r2SCAN meta-GGA predicts that a Cd<sub>2</sub>Ag<sub>3</sub>(101) slab [C2/m, no. 12] has a WF of 3.83 eV. DFT (PBEsol) gives a Zn<sub>3</sub>Au<sub>3</sub>Ag<sub>2</sub>(114) slab [Immm, no. 71] a WF of 4.84 eV.